Formula; Space group; Case; observed; Theory; Remark; Result
Bi2GaInBa2; Pm; -; -; HSE06 hybrid DFT; -; theoretical band gap Eg 0.50 eV
Ti3Ag2Al; P4/mmm; -; -; HSE06 hybrid DFT; -; "near-EF spin polarization 8.90 %; maximum local spin moment 1.016 Bohr magnetons"
(010)-oriented HfO2 surface; Pmn2_1; 10.2 Å film; -; HSE06 hybrid DFT; -; γ_surf 0.89 J/m^2
Ni2PdCo; P-6m2; -; -; vdW-DF-C09; -; magnetization M 0.84 Bohr magnetons per atom
Hf2S3; C2/m; -; -; HSE06 hybrid DFT; -; theoretical band gap Eg 0.00 eV
Mo4WS4Se6; Cm; free-standing 2D crystal, 2 layers; -; r2SCAN meta-GGA; doubtful; ionization energy 5.60 eV
4H-Ge; P63/mmc; Cr substituting for Ge (site 2 of 2), 1 in 32; -; PBEsol+DMFT; -; "highest long-lived on-site d-electron moment in the paramagnetic (PM) phase 3.618 Bohr magnetons; largest instantaneous d-electron local moment 3.834 Bohr magnetons"
CaMgIn; Pnma; (001) surface, 17.5 Å film; -; AM05; doubtful: it includes the strain energy of another functional's geometry; γ_surf 0.90 J/m^2
Pb6SSe2Te3; P3m1; In substituting for Pb (site 1 of 6), 1 in 18; -; r2SCANh; doubtful; theoretical widest band gap in the vicinity of the Fermi level 0.364 eV
Al9Ru2Y3; Immm; -; -; sX-LDA; -; DOS near EF (about ±0.4 eV) 0.362 states/eV per atom
MoTaSSe3; P3m1; P at the S position (next to 3 Mo), 1 in 6; -; HSE06+D3(BJ); -; energy of substitution 1.87 eV
W3FeB4; Pc; -; -; DFT (PBEsol); -; "DOS near EF (about ±0.4 eV) 0.480 states/eV per atom; near-EF spin polarization -12.36 %; maximum local spin moment 0.896 Bohr magnetons; energy relative to the composition-weighted average of WB and FeB in their I41/amd forms 64.89 meV/atom"
Sr3Au2Sn; P4/mmm; (101) surface, 14.4 Å film; -; HSE06 hybrid DFT; doubtful; DOS near EF (about ±0.2 eV) 0.521 states/eV per atom
Ga2AgSc2; C2/m; -; -; r2SCAN meta-GGA; -; formation energy from the elements -0.55 eV atom⁻¹
KCrOsO6; P312; (11-20) surface, 5.1 Å film; -; DFT (PBEsol); not the ground state; magnetization M 0.11 Bohr magnetons per atom
MnRh5Se8; I-4m2; neutral Rh vacancy (6-fold site), 28-atom cell; -; DFT (PBEsol); -; "average outward breathing displacement of the defect's nearest neighbours 0.007 Å; largest displacement of a host atom 0.108 Å"
NbAuS3; P2_1/m; free-standing 2D crystal, 1 layer; -; r2SCAN+rVV10; doubtful: it includes the strain energy of another functional's geometry; formation energy from the elements -0.72 eV atom⁻¹
Al4PAs3; P-4m2; -; -; HSE06 hybrid DFT; -; "theoretical widest band gap in the vicinity of the Fermi level 2.002 eV; theoretical energy separation between the highest filled and lowest empty states 2.002 eV"
Ta2WMoC4; P3m1; (11-20) surface, 7.4 Å film; -; HSE06 hybrid DFT; -; theoretical band gap Eg 0.00 eV
TaAu5; C2/m; (100) surface, 17.9 Å film; -; HSE06 hybrid DFT; doubtful: it includes the strain energy of another functional's geometry; γ_surf 0.91 J/m^2
Hg3Cd3SeTe5; P3m1; neutral Se self-interstitial, 36-atom cell, from the pure elements; -; DFT (PBEsol); -; E_f 0.75 eV
In6Zr5Mg; P-1; neutral Zr vacancy defect (next to 8 In, 1 Mg and 3 Zr), 24-atom cell, from the pure elements; -; r2SCAN+SOC; doubtful: it includes the strain energy of another functional's geometry; E_f 1.20 eV
MgZr5Zn4; P4/mmm; (101) surface, 13.0 Å film; -; r2SCAN meta-GGA; -; γ_surf 1.78 J/m^2
W2Mo2S5Te3; Pm; neutral W-on-Mo antisite (next to 4 S and 2 Te), 24-atom cell, from the pure elements; -; r2SCAN+rVV10; -; E_f 0.39 eV
Ba3Ag2Sn2; -; (001) film, about 8 Å thick (on the ordered crystal's own axes), with In for the outermost Sn; -; rMS-RPBEl; -; E_vac − EF 2.35 eV
(100)-oriented ZnCaBa surface; I4mm; 13.5 Å film; -; r2SCAN meta-GGA; -; E_vac − EF 2.72 eV
OsCs2O2F4; I4/mmm; S at the O position, 1 in 8; -; HSE06 hybrid DFT; -; "theoretical widest band gap in the vicinity of the Fermi level 2.533 eV; theoretical energy separation between the highest filled and lowest empty states 2.533 eV"
(110)-oriented CdF2 surface; P4_2/mnm; 18.1 Å film; CdF2 (fluorite, Fm-3m): electron affinity = 4 eV (single crystal, photoemission yield); HSEsol+SOC; -; electron affinity 5.05 eV
Zr6N5O; C2/m; -; -; DFT (PBEsol); -; "DOS near EF (about ±0.4 eV) 0.349 states/eV per atom; Hill shear modulus 141.2 GPa; Young's modulus (Voigt–Reuss–Hill average) 357.4 GPa; max. Γ phonon freq. (computed cell) 552.9 cm-1; ν (Hill average) 0.266; longitudinal wave velocity of the polycrystalline aggregate 7.722 km s⁻¹"
In2Co3O8; C2/m; -; -; r2SCAN+rVV10; -; "DOS near EF (about ±0.4 eV) 0.431 states/eV per atom; near-EF spin polarization -52.06 %; maximum local spin moment 0.327 Bohr magnetons"
MoW4Nb; C2/m; Ta at the W position (next to 2 Mo, 1 Nb and 5 W), 1 in 24; -; MACE-MPA-0 (machine-learned potential); -; energy of substitution -0.33 eV
TiZr2C3; I4/mmm; vanadium at the Ti position, 1 in 5; -; SG4; -; DOS near EF (about ±0.4 eV) 0.206 states/eV per atom